Calculated properties

- trigonal In$_{2}$Ga$_{2}$AsSb$_{3}$ (No. 156), Te dopant on an As site, site fraction 1/4: DFT-PBEsol (remark: doubtful) net magnetic moment of the simulation cell (spin only) 0.326 μB, largest atomic spin magnetic moment 0.044 μB
- tetragonal In$_{3}$PAsSb (No. 115), neutral antisite In on the As sublattice, 24-atom supercell: DFT-PBEsol (remark: doubtful) net magnetic moment of the simulation cell (spin only) 0.222 μB, largest atomic spin magnetic moment 0.030 μB
- PtBr2I2 (C2/m), S substituting for Br, 1 in 10: r2SCAN0 net magnetic moment of the simulation cell (spin only) 1 μB, largest atomic spin magnetic moment 0.549 μB
- rhombohedral Ba$_{4}$PtO$_{6}$ (No. 167), In dopant on a Pt site, site fraction 1/4: r2SCAN+rVV10 (remark: doubtful) net magnetic moment of the simulation cell (spin only) 0.926 μB
- AuGaSe2 (P42/m), neutral Au-on-Se antisite, 32-atom cell: DFT-PBEsol (remark: doubtful: the moment doesn't fit the electron count, so bands are partly filled on this k-mesh) net magnetic moment of the simulation cell (spin only) 0.749 μB, largest atomic spin magnetic moment 0.063 μB
- monoclinic OsRuP$_{4}$ (No. 10), Mn dopant on a Ru site, site fraction 1/8: DFT (r2SCAN) net magnetic moment of the simulation cell (spin only) 1 μB, largest atomic spin magnetic moment 1.292 μB
- orthorhombic Ag$_{3}$PS$_{4}$ (No. 31), Mo dopant on a P site, site fraction 1/4: DFT-PBEsol net magnetic moment of the simulation cell (spin only) 1 μB, largest atomic spin magnetic moment 0.529 μB
- tetragonal Sr$_{2}$FeO$_{3}$F (No. 107), Mg dopant on a Fe site, site fraction 1/4: mTASK net magnetic moment of the simulation cell (spin only) 4 μB, largest atomic spin magnetic moment 4.096 μB
- In$_{7}$GaSe$_{8}$, neutral In vacancy (site 3 of 3) in a sheet, 32-atom supercell: DFT (r2SCAN) (remark: doubtful) net magnetic moment of the simulation cell (spin only) 0.333 μB, largest atomic spin magnetic moment 0.049 μB
- rhombohedral Ga$_{4}$BAs$_{5}$ (No. 160), neutral As vacancy (site 3 of 5), 70-atom supercell: r2SCAN+D4 (remark: doubtful: the moment doesn't fit the electron count, so bands are partly filled on this k-mesh) net magnetic moment of the simulation cell (spin only) 0.778 μB, largest atomic spin magnetic moment 0.169 μB
- simple hexagonal graphite (C), substitutional B impurity, site fraction 1/36: MS-PBEl (remark: doubtful) net magnetic moment of the simulation cell (spin only) 0.200 μB, largest atomic spin magnetic moment 0.014 μB
- monoclinic In$_{3}$Ga$_{3}$Al$_{2}$N$_{8}$ (No. 6), neutral N vacancy (site 8 of 8), 32-atom supercell: Hartree-Fock (remark: doubtful) net magnetic moment of the simulation cell (spin only) 0.500 μB, largest atomic spin magnetic moment 0.037 μB
- trigonal ScIn$_{2}$Ga$_{3}$N$_{6}$ (No. 156), Ge dopant on a N site (next to 3 Ga and 1 Sc), site fraction 1/24: EV93 (remark: doubtful) net magnetic moment of the simulation cell (spin only) 0.009 μB, largest atomic spin magnetic moment 0.001 μB
- α-Cu$_{3}$V$_{2}$O$_{8}$ (No. 2), Mn dopant on a Cu site (4-fold site), site fraction 1/6: r2SCAN+rVV10 net magnetic moment of the simulation cell (spin only) 8 μB, largest atomic spin magnetic moment 3.386 μB
- cotunnite-type MnF$_{2}$, neutral Li at an interstitial site, 24-atom supercell: r2SCAN+rVV10 (remark: not the ground state) net magnetic moment of the simulation cell (spin only) 39.03 μB, largest atomic spin magnetic moment 4.493 μB
- monoclinic BiNbO$_{4}$ (No. 15), Mo dopant on a Nb site, site fraction 1/4: DFT-PBEsol net magnetic moment of the simulation cell (spin only) 1 μB, largest atomic spin magnetic moment 0.486 μB